Simulation summary

Formula; System; Method; Remark; Reaction barrier measured from the adsorbed reactant [eV]
reaction Rh(C2H4)2(acac)* → Rh(C2H4)2* + acac* on Rh(111) precovered with 10.2 Si per nm²; 1.57 nm² cell, acac: acetylacetonate; rev-vdW-DF2; "this method missed its lab check on clean surfaces' barriers; the surface itself rearranges; a bond is so stretched that an adsorbate may be little more than its pieces; an adsorbed state may be short-lived; the saddle has no imaginary mode on a rigid slab"; 0.08
reaction Rh(CH2CHCH2)(CO)2* → Rh(CO)2* + CH2CHCH2* on Si-terminated MnP-type RhSi(011) (axes b < a < c) precovered with 3.8 CH2CHCH2 per nm²; 1.58 nm² cell; RPBE//rev-vdW-DF2; "the layer has a lower arrangement that the search missed; the saddle has no imaginary mode on a rigid slab; the surface itself rearranges; the reactant is unbound in this method, so this means little"; 0.01